With r2SCAN+rVV10//rev-vdW-DF2, we obtain for atomic H adsorbed on Ru/Si-terminated CsCl-type RuSi(110) (remark: the same calculation in rev-vdW-DF2 missed its lab check) a formation energy (against H2(g)) of -0.28 eV. Calculations on cyclo[C(CH3)(O)CHCHCHCH] adsorbed on Pt(111) with rev-vdW-DF2 (remark: this method missed its lab check) yield a formation energy (against CH4(g), H2O(g) and H2(g)) of 5.60 eV. With r2SCAN+rVV10//rev-vdW-DF2, we obtain for CCHCHC adsorbed on Rh(111) precovered with 4.0 N per nm² (1.01 nm² cell) (remark: the same calculation in rev-vdW-DF2 missed its lab check on clean surfaces; the slab's lower magnetic state isn't used) a formation energy (against CH4(g) and H2(g)) of 5.10 eV and a change in adsorption energy from the clean surface (positive if weaker) of 0.77 eV. With RPBE//rev-vdW-DF2, we obtain for CH3O adsorbed on Mo(110) precovered with 1.7 PhEt per nm² (1.75 nm² cell, PhEt: ethylbenzene) (remark: the same calculation in rev-vdW-DF2 missed its lab check on clean surfaces; the search may have missed a lower arrangement of the layer) a formation energy (against CH4(g), H2O(g) and H2(g)) of 0.64 eV. Calculations on Ir(CO)2 on the (211) surface of iridium with r2SCAN+rVV10//rev-vdW-DF2 (remark: the same calculation in rev-vdW-DF2 missed its lab check) yield a formation energy (against Ir(s), CH4(g), H2O(g) and H2(g)) of 1.71 eV. With HISS, we obtain for Cl on O's site in amorphous In-Ga-Zn oxide (In:Ga:Zn = 4:1:1) (at an O site originally bonded to In at 2.13 Å, In at 2.18 Å, In at 2.26 Å, In at 2.32 Å, Fermi level at the conduction band minimum, against ½Cl2 and ½O2) (remark: a learned potential made the glass; not checked against measurements; one site in one model; may include the glass's own relaxation) a formation energy (charge +1) of 2.37 eV. With r2SCAN+rVV10//rev-vdW-DF2, we obtain for atomic Al adsorbed on Al/Sc-terminated Al3Sc(111) precovered with 9.5 C per nm² (1.16 nm² of surface per periodic cell) (remark: the same calculation in rev-vdW-DF2 missed its lab check on clean surfaces; the surface itself rearranges; the layer rearranges into a lower form than its reference; may include a further rebuilding of the surface) a formation energy (against Al(s)) of 0.19 eV and a change in adsorption energy from the clean surface (positive if weaker) of 0.15 eV. With optB88-vdW//rev-vdW-DF2, we obtain for Ru(cyclo[CCHCHCHCH]) adsorbed on Ru(0001) precovered with 3.9 N per nm² (1.02 nm² of surface per periodic cell) (remark: the same calculation in rev-vdW-DF2 missed its lab check on clean surfaces; the layer rearranges into a higher form than its reference, and a lower one may exist; the search may have missed a lower arrangement of the layer) a formation energy (against Ru(s), CH4(g) and H2(g)) of 6.09 eV. Calculations on one N atom replacing one O atom in amorphous In-Ga-Zn oxide (In:Ga:Zn atomic ratio 3:2:1) (O site originally coordinated by two Ga (1.88, 1.89 Å) and two In (2.25, 2.29 Å), Fermi level at the CBM, relative to ½N2 and ½O2) with HSE06 (relaxed in HSE06) (remark: a learned potential made the glass; not checked against measurements, and a related check on crystals missed; one site in one model) yield a formation energy (charge +1) of 5.54 eV, a formation energy (charge 0) of 4.88 eV and a formation energy (charge -1) of 3.84 eV. With r2SCAN+rVV10//rev-vdW-DF2, we obtain for SiBr3(ads) on HfSi(210) (Si-term., b < c < a) (remark: the same calculation in rev-vdW-DF2 missed its lab check) a formation energy (against HBr(g), SiH4(g) and H2(g)) of -4.55 eV. Calculations on O_i defect in amorphous In-Ga oxide, cation ratio In:Ga = 1:2 (EF = E_CBM, μ_O = ½E(O2), peroxide site, bond lengths at q = 0: O(1)–Ga 1.93 Å, O(1)–In 2.58 Å, O(2)–In 2.09 and 2.22 Å) with r2SCAN (remark: a learned potential made the glass; not checked against measurements, and a related check on crystals missed; one site in one model) yield a formation energy (charge 0) of 0.63 eV and a formation energy (charge -2) of -1.10 eV. With DD-PBE0, we obtain for fluorine interstitial (F_i) in a-In-Ga-Zn-O with In:Ga:Zn = 2:1:1 (averaged over sites, EF = CBM, ½F2 reference) (remark: a learned potential made the glass; not checked against measurements) a formation energy (charge -1) of -3.34 eV. Calculations on one F atom replacing one O atom in amorphous In-Ga-Zn oxide (In:Ga:Zn atomic ratio 3:1:1) (O site with Zn–O = 1.92 Å and In–O = 2.06, 2.08 Å before defect formation, EF = E_CBM, chemical potentials from ½F2 and ½O2) with HSE06 (relaxed in HSE06) (remark: a learned potential made the glass; not checked against measurements; one site in one model; the ion has left its site, so it's more like an interstitial near a neutral vacancy) yield a formation energy (charge -1) of -0.29 eV. Calculations on adsorbed cyclo[C(CH2CH3)CH2CH2CHCH] on the Al-terminated RuAl(100) surface with optB88-vdW//rev-vdW-DF2 (remark: the same calculation in rev-vdW-DF2 missed its lab check) yield a formation energy (against CH4(g) and H2(g)) of 5.14 eV. Calculations on Mo(HBr)(NH2)* on the Mo/N-terminated β-Mo2N(001) surface with RPBE//rev-vdW-DF2 (remark: the same calculation in rev-vdW-DF2 missed its lab check) yield a formation energy (against Mo(s), HBr(g), NH3(g) and H2(g)) of 0.81 eV. With rev-vdW-DF2, we obtain for Ni(CH3C(O)CHC(CH2)O) adsorbed on Si-terminated NiSi2(111) (remark: this method missed its lab check) a formation energy (against Ni(s), CH4(g), H2O(g) and H2(g)) of 3.81 eV. With RPBE//rev-vdW-DF2, we obtain for adsorbed SiIOC(CH3)(CHC(CH3)(O)) on PtSi(011) (Si termination, lattice parameters b < a < c) (remark: the same calculation in rev-vdW-DF2 missed its lab check) a formation energy (against CH4(g), H2O(g), SiH4(g), HI(g) and H2(g)) of 4.13 eV. With RPBE//rev-vdW-DF2, we obtain for the Ni(CO)3 adsorbate on the Ni/Si-terminated NiSi(111) facet (remark: the same calculation in rev-vdW-DF2 missed its lab check; some starts fell apart, so it may be short-lived) a formation energy (against Ni(s), CH4(g), H2O(g) and H2(g)) of 5.65 eV. With optB88-vdW//rev-vdW-DF2, we obtain for CH3CCH2(ads) on TiSi2(021) (C49 structure, Si termination, a < c < b) (remark: the same calculation in rev-vdW-DF2 missed its lab check) a formation energy (against CH4(g) and H2(g)) of 2.22 eV. Calculations on Hf(N(CH3)2)2N adsorbed on Hf/N-terminated HfN(100) with RPBE//rev-vdW-DF2 (remark: the same calculation in rev-vdW-DF2 missed its lab check) yield a formation energy (against Hf(s), CH4(g), NH3(g) and H2(g)) of 2.76 eV. With optB88-vdW//rev-vdW-DF2, we obtain for Ti(CH3CH(CH3)OH)(CH3CH(CH3)O)3(NH) adsorbed on N/Ti-terminated TiN(100) (remark: the same calculation in rev-vdW-DF2 missed its lab check) a formation energy (against Ti(s), CH4(g), H2O(g), NH3(g) and H2(g)) of 0.00 eV. Calculations on an O vacancy near the interface of SiO2 on Si0.75Ge0.25(001) at the in-plane lattice constant of Si (2-coordinate site (bonded to Si) in a-SiO2, 2.7 Å away from interface 1, electron chemical potential at the Si0.75Ge0.25 VBM, O2 molecules as reservoir) with HSE06 (remark: one site in one model; not converged with the cell's size; not checked against measurements) yield a formation energy (charge +2) of 9.01 eV. With RPBE//rev-vdW-DF2, we obtain for SiI2CH3 adsorbed on Cu(111) (remark: the same calculation in rev-vdW-DF2 missed its lab check; some starts fell apart, so it may be short-lived) a formation energy (against CH4(g), SiH4(g), HI(g) and H2(g)) of -0.10 eV. With r2SCAN+rVV10//rev-vdW-DF2, we obtain for CN adsorbed on Si-terminated ZrSi2(021) (axes c < a < b) (remark: the same calculation in rev-vdW-DF2 missed its lab check) a formation energy (against CH4(g), NH3(g) and H2(g)) of 2.13 eV. With r2SCAN, we obtain for a single Cl-for-O substitution in amorphous-phase In2O3 (in place of an O atom that had three In neighbors at 2.04, 2.05 and 2.10 Å, Fermi level at the bottom of the conduction band, with 1/2 Cl2 and 1/2 O2 as references) (remark: a learned potential made the glass; not checked against measurements; one site in one model; may include the glass's own relaxation; includes a lasting rearrangement of the glass) a formation energy (charge +1) of 0.99 eV. Calculations on CH3C(CH)OH adsorbed on Al/Rh-terminated RhAl(110) with RPBE//rev-vdW-DF2 (remark: the same calculation in rev-vdW-DF2 missed its lab check) yield a formation energy (against CH4(g), H2O(g) and H2(g)) of 4.07 eV. Calculations on a-HfO2/a-In2O3 interface with a nearby oxygen vacancy (depth 6.5 Å in a-In2O3 from interface 2, site with 4 In bonds, Fermi level at the a-In2O3 valence-band maximum, referenced to O2 molecules) with HSE06 (remark: one site in one model; not converged with the cell's size; a lower structure may be missing; not checked against measurements) yield a formation energy (charge +2) of -1.44 eV. With HISS, we obtain for an interstitially incorporated O2 molecule in underdense amorphous InGaZnO4 (density 5.24 g cm⁻³) (void-adjacent site where it sits as triplet O2 in charge state 0, neither O bonded to a metal, EF at the CBM, relative to O2 gas) (remark: a learned potential made the glass; not checked against measurements, and a related check on crystals missed; without dispersion; one site in one model; includes a lasting rearrangement of the glass) a formation energy (charge -1) of -0.92 eV and a formation energy (charge -2) of -1.38 eV. Calculations on the NiCl adsorbate on the Al/Ni-terminated NiAl(110) facet with rev-vdW-DF2 (remark: this method missed its lab check) yield a formation energy (against Ni(s), HCl(g) and H2(g)) of -0.48 eV. Calculations on one N atom replacing one O atom in amorphous In-Ga-Zn oxide (In:Ga:Zn atomic ratio 5:1:6) (O site, host d(O–Zn) = 1.91, 1.93, 1.94, 1.98 Å, EF = E_CBM, μ = ½E(N2) and ½E(O2)) with HSE06 (remark: a learned potential made the glass; not checked against measurements, and a related check on crystals missed; one site in one model) yield a formation energy (charge +1) of 6.19 eV and a formation energy (charge -1) of 4.23 eV. With HISS, we obtain for an O vacancy near the o-Hf0.5Zr0.5O2(100)/a-SiO2 interface (4.5 Å into the orthorhombic Hf0.5Zr0.5O2 from interface 2, at a site bonded to 1 Hf + 2 Zr, Fermi level at the VBM of orthorhombic Hf0.5Zr0.5O2, against O2 molecules) (remark: one site in one model; not checked against measurements) a formation energy (charge +2) of -2.07 eV, a formation energy (charge +1) of 2.24 eV, a formation energy (charge 0) of 6.93 eV, a formation energy (charge -1) of 12.79 eV and a formation energy (charge -2) of 18.72 eV. With r2SCAN+rVV10//rev-vdW-DF2, we obtain for adsorbed AlF(N(CH3)2)3 on the aluminum-terminated (110) surface of Al3Ti (remark: the same calculation in rev-vdW-DF2 missed its lab check) a formation energy (against Al(s), CH4(g), NH3(g), HF(g) and H2(g)) of 1.31 eV.